NH2NH adsorbed on Ir(111) precovered with 3.1 acac per nm², 1.61 nm² cell, acac: acetylacetonate by rev-vdW-DF2 (remark: the layer rearranges into a higher form than its reference, and a lower one may exist; the layer has a lower arrangement that the search missed; the search may have missed a lower arrangement of the layer) → sum of net atomic Bader charges over the adsorbate -0.12 e, work function change upon adsorption, ΔΦ -0.09 eV, highest harmonic vibrational frequency of the adsorbate 3351 cm⁻¹
NH₃* on PF₃-precovered Mo(110), 3.6 PF₃ nm⁻², 1.12 nm² cell by rev-vdW-DF2 → sum of net atomic Bader charges over the adsorbate 0.13 e, work function change upon adsorption, ΔΦ -0.27 eV, highest harmonic vibrational frequency of the adsorbate 3421 cm⁻¹
O₃ on a free-standing MoSe₂ monolayer, coverage 0.66 per nm², intact by r2SCAN+rVV10 (remark: the gap nearly closes, so it's sensitive to the cell and method) → adsorbate charge state from Bader charge analysis (net charge, electron gain negative) -0.18 e, adsorbate-induced shift of the vacuum level 0.14 eV
CH₃C(CH)N/CoSi₂(110) with mixed Co/Si termination by rev-vdW-DF2 → sum of net atomic Bader charges over the adsorbate -1.86 e, adsorbate-induced work function change, one adsorbate per 1.21 nm² -0.51 eV, highest harmonic vibrational frequency of the adsorbate 3033 cm⁻¹
CHCCH/HfN(100) with mixed Hf/N termination by rev-vdW-DF2 → sum of net atomic Bader charges over the adsorbate -1.15 e, adsorbate-induced work function change, one adsorbate per 1.03 nm² 0.59 eV, highest harmonic vibrational frequency of the adsorbate 3025 cm⁻¹
PH3 adsorbed on bare GaP(110), coverage 0.80 per nm², intact by r2SCAN+rVV10 → adsorbate charge state from Bader charge analysis (net charge, electron gain negative) 0.16 e, adsorbate-induced shift of the vacuum level -0.66 eV
CH2OH adsorbed on Ru(0001) precovered with 9.8 CO per nm², 1.02 nm² cell by rev-vdW-DF2 → sum of net atomic Bader charges over the adsorbate -0.09 e, work function change upon adsorption, ΔΦ -0.33 eV, highest harmonic vibrational frequency of the adsorbate 3483 cm⁻¹
SiH₃CH₃ on the Si-terminated (112) surface of tetragonal MoSi₂ bearing 4.0 PF₃ species per nm², 1.24 nm² cell by rev-vdW-DF2 (remark: the surface itself rearranges; the layer rearranges into a lower form than its reference; the layer has a lower arrangement that the search missed; the search may have missed a lower arrangement of the layer) → sum of net atomic Bader charges over the adsorbate 0.10 e, work function change upon adsorption, ΔΦ -0.48 eV, highest harmonic vibrational frequency of the adsorbate 3041 cm⁻¹